[PBEsol] Ru₃Rh in Pm3̄m, +1% (110) biaxial strain: lowest Γ-point phonon frequency excluding acoustic modes (imaginary reported as negative) = 105.7 cm⁻¹